Simulation summary

## Ag8CuNi (Cmmm, orthorhombic), -1.5% (001) biaxial strain
PET-OMAD-S (machine-learned potential) results
remark: without LO-TO splitting
highest phonon wavenumber at q = 0 (without LO–TO splitting): 215 cm-1

## BaCaBeSb2 (Cmc2_1, orthorhombic), +0.8% (100) biaxial strain
PBEsol results
remark: without LO-TO splitting
highest phonon wavenumber at q = 0 (without LO–TO splitting): 361 cm-1